Calculated properties

r2SCAN meta-GGA run on tetragonal perovskite PbTiO3, Bi substituting for Pb finished: nearest-neighbor Bi-O distance (charge state +1) = 2.28 Å, off-center displacement of Bi (charge state +1) = 0.20 Å, nearest-neighbor Bi-O distance (charge state 0) = 2.28 Å, off-center displacement of Bi (charge state 0) = 0.19 Å
ωB97M-V/SMD//B3LYP-D4 with no outer waters run on the aqueous equilibrium [Fe(H2O)6]²⁺ + C2H3O2⁻ ⇌ [Fe(C2H3O2)(H2O)5]⁺ + H2O, ligand, in any protonation state: acetate (remark: this method missed its lab check; the method's mean absolute error on like measurements is 8.1 log units) finished: log₁₀ K_bind (25 °C) = 7.1, standard Gibbs energy of reaction (ΔrG°) at 25 °C = -40.5 kJ mol⁻¹
harmonic transition-state theory on optB88-vdW//rev-vdW-DF2 run on Si3H8(ads) → SiH3SiH2SiH2(ads) + H(ads) on TiSi2(111) (C54 phase, Si termination, Cl precoverage 10.3 nm⁻²), 1.36 nm² cell (remark: the same calculation in rev-vdW-DF2 missed its lab check on clean surfaces' barriers; the layer has a lower arrangement that the search missed; the surface itself rearranges; counts from the reactant's rearranged layer; the top may be too high, as its layer is in a higher form than the reactant's; may include a further rebuilding of the surface) finished: log10 γ (reaction probability per gas-phase collision with the surface, no blocking by the layer, 300 °C) = -18.8
r2SCAN on r2SCAN+rVV10 geometries run on amorphous SiOₓ with x = 1.75 (modelled as Si40O70), reaction Si-O + HF → Si-F + H-O of one molecule with one Si-O bond, at one 1.62 Å bond picked as typical, with the attacked Si bonded to 4 O, and the leaving O to 2 Si at an angle of 125° to the bond (remark: the same calculation in r2SCAN+rVV10 missed its lab check on reaction energies; the glass is a bond-switching model; the attacked bond doesn't fully break) finished: energy change on reaction, starting from the free gas and the gas-free glass (negative when favoured) = 0.40 eV
transition-state theory on optB88-vdW//r2SCAN+rVV10 run on amorphous Si3N4 with 4.3×10¹⁴ cm⁻² NH2 and 4.3×10¹⁴ cm⁻² NH, reaction [C3H4F3S]* + MoCl5 → Cl* + [C3H4F3S]MoCl4 at a full inhibitor layer of CF3C2H4SH (bound by CF3C2H4SH + NH2* → C3H4SF3* + NH3; 3.4 per nm²), less one molecule per cell,, 1.16 nm² cell, gas at 10 Pa (remark: not checked against measurements; its edge-sharing tetrahedra may be unusually reactive; one patch of a glass that a learned potential made; the reference layer relaxed to a lower form; the slab has a lower form; with estimated vibrations) finished: log10 of the net turnover frequency in s⁻¹ at 250 °C, neglecting competing reactions = -1.2, log10 of the net turnover frequency in s⁻¹ at 400 °C, neglecting competing reactions = -1.2, log10 of the net turnover frequency in s⁻¹ at 550 °C, neglecting competing reactions = -1.2
DFT (PBEsol) run on cobalt cluster (n = 4) on a bare TaN(100) substrate in the distorted cubic phase, lowest flat-lying form (remark: a soft, vacancy-free slab, unlike the real crystal; the flat form isn't level) finished: smallest Co-Co separation within the cluster = 2.22 Å, d_min to surface N = 1.80 Å, net atomic charge summed over the cluster, Bader method = -0.46 e, Hirshfeld-partitioned net spin moment on the supported cluster = 3.6 μ_B, cluster adhesion energy referenced to the unrelaxed gas-phase cluster in its supported shape (positive means bound) = 8.86 eV
transition-state theory on optB88-vdW//r2SCAN+rVV10 run on amorphous SiO2 with 4.1 OH/nm², methanesulfonic acid adsorbed, 1.45 nm² cell, gas at 10 Pa (remark: not checked against measurements; one patch of a glass that a learned potential made; the slab has a lower form) finished: log10 θ_mol,eq (fractional, non-reactive) at 250 °C = -1.6
HSE06 hybrid DFT run on wurtzite ZnO (P63mc), Mn on Zn's site, in its lowest form at each charge (remark: not checked against measurements) finished: relaxation volume of the defect with charge +2, electron chemical potential at the VBM = 5.7 Å3, relaxation volume in charge state +2 with the Fermi level at the conduction band minimum = 10.9 Å3, strain derivative of the defect formation energy, dE_f/dε, for biaxial tension in the (001) plane, q = +2, EF at the VBM = -111 meV/%, dE_f/dε for uniaxial stress ∥ [100] (ε > 0 in tension, q = +2, EF = E_VBM, min. over orientations) = -59 meV/%, upper limit over orientations of the formation energy vs. tensile strain slope, uniaxial stress along [100], charge +2, Fermi energy at the valence band edge = -18 meV/%
HSE06 + Boltzmann transport with a constant mean free path run on YPdGa (Pnma), r2SCAN structure, axes b < a < c (remark: the same calculation in r2SCAN missed its lab check) finished: low-field ordinary Hall constant at 295 K for a field applied along the a direction (positive if hole-like) = -0.724 ×10⁻¹⁰ m³/C, weak-field ordinary Hall coefficient at 295 K with the magnetic field along the b axis = -1.75 ×10⁻¹⁰ m³/C, ordinary weak-field Hall coefficient at 295 K with the field along the c axis (negative for electron-like carriers) = -0.348 ×10⁻¹⁰ m³/C, low-field ordinary Hall constant at 295 K, averaged over field directions (positive if hole-like) = -0.941 ×10⁻¹⁰ m³/C
rev-vdW-DF2 run on the reaction Ni(EtCp)2* + H* → Ni(EtCp)* + EtCpH* on Ni-terminated δ-Ni2Si(100) (axes b < a < c), EtCpH: 1-ethylcyclopentadiene (remark: this method missed its lab check; the path may rise further; only an estimate, as no saddle converged) finished: reaction barrier referenced to the separately adsorbed reactants = 0.97 eV
scalar-relativistic PBE0 run on isolated neutral He–Ne diatomic system, lowest electronic state found, head-on collision, by centre-of-mass energy (remark: the same calculation in r2SCAN missed its lab check on noble gases' repulsion below 80 eV) finished: internuclear separation at closest approach for E = 1000 eV = 0.139 Å, internuclear separation at closest approach for E = 3000 eV = 0.0653 Å
r2SCAN meta-GGA run on HfO2 (Pca21), Ag migration by the interstitial mechanism, path: the lowest for long-range travel along one line, charge 0 (remark: a rival form or path lies close; the supercell may bias an open shell's anisotropy; not checked against measurements) finished: dE_m/dε for in-plane biaxial strain, (001) plane (ε > 0 in tension) = -174 meV/%, strain derivative of the migration barrier for uniaxial stress along [100] (tensile strain positive) = -48 meV/%
RPBE ΔSCF on r2SCAN+rVV10 geometries run on bare Ru(0001), Ru atom (in C8H10ORu; bonded to 7 C, and to 3 Ru of the surface) of reacted RuCpEt(CO)2 (split into C8H10ORu (on Ru) and CO (on Ru)), coverage 0.99 per nm² (remark: not checked against measurements; other products may be lower; less sure for a transition metal in a compound) finished: core-level Ru 3d5/2 binding-energy shift (relative to Ru bonded to 8 C in gaseous RuCpEt(CO)2, after adding the adsorbate-free surface's work function) = -1.89 eV
r2SCAN with HSE06 band edges run on c-BN, Ge substituting for B, with the pure elements as reservoirs (remark: not converged with the cell's size; not checked against measurements) finished: energy of defect formation with the Fermi level at the gap centre = 6.21 eV, most stable charge state with the Fermi level at midgap = 1 e
ωB97M-V/SMD//B3LYP-D4 with 12 explicit outer waters and a learned potential's vibrations run on aqueous conversion of [Fe(C2H6NO)(H2O)4]²⁺ (octahedral, sextet, ligand bound by 1 alcohol O and 1 amine N) to [Fe(C2H7NO)(OH)(H2O)4]²⁺ (octahedral, sextet, ligand bound by 1 alcohol O, protonated at amine N), balanced by liquid water; ligand, in any protonation state: ethanolamine (remark: not checked against measurements; unsure by about 10 kJ/mol) finished: standard Gibbs free energy change at 25 °C = 4.0 kJ mol⁻¹
PW6B95-D3(BJ)//ωB97X-D3(BJ) run on pre-reactive complex in the gas-phase reaction of HF with Si(OH)(OSiH3)3 to give H2O and SiF(OSiH3)3, singlet; second reactant: a molecular model of a lone silanol; surface modeled: silica (remark: not checked against measurements) finished: enthalpy relative to the separated reactants at 298 K = -32.1 kJ mol⁻¹